α-cristobalite SiO₂(101) surface with 4.9 single silanol groups per nm², C atom (in C2H6Al; bonded to 3 H and Al; one of 2 alike) of the adsorbed product of the step O-SiMe3* + AlMe3 → O-AlMe2* + SiMe4 (earlier: SiMe3(NMe2) binds at O-H and loses NMe2 as HNMe2), coverage 0.61 per nm² | r2SCAN ΔSCF on r2SCAN+rVV10 geometries (remark: its lab check passed, but had no case like this; the product may have lower forms) | C 1s BE (vs. E_vac of the adsorbate-free surface, one-point calibration to experiment): 289.08 eV